DFT results

bare Cu(111) vs. methylated a-SiO2 as a SiOCH model (2.8 nm⁻² Si-CH3, 1.4 nm⁻² OH), initial uptake of RuO4 after the inhibitor benzotriazole (100 Pa; a full layer wherever it stays), partial pressure of the precursor: 10 Pa; transition-state theory on r2SCAN+rVV10 (no better than guessing on published processes) (remark: this method missed its lab check on sticking probabilities; first steps on ideal surfaces, not a film's selectivity; one patch of a glass that a learned potential made; the slab may have a lower form; this approach missed its lab check on selectivity; uptake on Cu(111) is rough; uptake on SiOCH may be too low); log10(R_Cu(111)/R_SiOCH) for uptake at 150 °C: 8.6; log10(R_Cu(111)/R_SiOCH) for uptake at 250 °C: 7.1; log10(R_Cu(111)/R_SiOCH) for uptake at 350 °C: 6.1